First-principles data

1. MgNiRh₂ (P4/mmm, tetragonal): r2SCAN principal EFG component Vzz at the Mg site -0.27 ×10²¹ V/m², Mg quadrupolar asymmetry parameter ηQ 0.00, magnitude of e²qQ/h at the Mg site 1.32 MHz, highest Mg NQR frequency 0.397 MHz, principal EFG component Vzz at the Ni site 1.52 ×10²¹ V/m², Ni quadrupolar asymmetry parameter ηQ 0.00
2. La₂Au₅Sn₃ (C2/c, monoclinic): r2SCAN principal EFG component Vzz at the La site 3.13 ×10²¹ V/m², La quadrupolar asymmetry parameter ηQ 0.55, magnitude of e²qQ/h at the La site 15.6 MHz, highest La NQR frequency 3.23 MHz
3. PuGa₂ (P6/mmm, hexagonal): r2SCAN principal EFG component Vzz at the Ga site 0.40 ×10²¹ V/m², Ga quadrupolar asymmetry parameter ηQ 0.00, magnitude of e²qQ/h at the Ga site 1.67 MHz, highest Ga NQR frequency 0.835 MHz
4. ScHf₂Ge₂ (P4/mbm, tetragonal): r2SCAN principal EFG component Vzz at the Sc site 0.14 ×10²¹ V/m², Sc quadrupolar asymmetry parameter ηQ 0.00, magnitude of e²qQ/h at the Sc site 0.748 MHz, highest Sc NQR frequency 0.160 MHz, principal EFG component Vzz at the Hf site 7.55 ×10²¹ V/m², Hf quadrupolar asymmetry parameter ηQ 0.34
5. Ta4ZnB (P4/mcc): r2SCAN principal EFG component Vzz at the Ta site -8.29 ×10²¹ V/m², Ta quadrupolar asymmetry parameter ηQ 0.69, magnitude of e²qQ/h at the Ta site 635 MHz, highest Ta NQR frequency 129 MHz, principal EFG component Vzz at the Zn site 1.29 ×10²¹ V/m², Zn quadrupolar asymmetry parameter ηQ 0.00
6. BaNiAs (Pnma, orthorhombic): r2SCAN+rVV10 principal EFG component Vzz at the Ba site -8.04 ×10²¹ V/m², Ba quadrupolar asymmetry parameter ηQ 0.28, magnitude of e²qQ/h at the Ba site 45.9 MHz, highest Ba NQR frequency 23.2 MHz, principal EFG component Vzz at the Ni site 2.90 ×10²¹ V/m², Ni quadrupolar asymmetry parameter ηQ 0.56
7. Ni₂PdZn₈ (C2/m, monoclinic): r2SCAN principal EFG component Vzz at the Ni site 1.21 ×10²¹ V/m², Ni quadrupolar asymmetry parameter ηQ 0.93, magnitude of e²qQ/h at the Ni site 4.76 MHz, highest Ni NQR frequency 2.70 MHz, principal EFG component Vzz at the Pd site -2.16 ×10²¹ V/m², Pd quadrupolar asymmetry parameter ηQ 0.31
8. CsEuBrCl₂ (P4/mbm, tetragonal): r2SCAN+rVV10 principal EFG component Vzz at the Cs site 5.28 ×10²¹ V/m², Cs quadrupolar asymmetry parameter ηQ 0.62, magnitude of e²qQ/h at the Cs site 0.438 MHz, highest Cs NQR frequency 0.090 MHz, principal EFG component Vzz at the Eu site 7.10 ×10²¹ V/m², Eu quadrupolar asymmetry parameter ηQ 0.00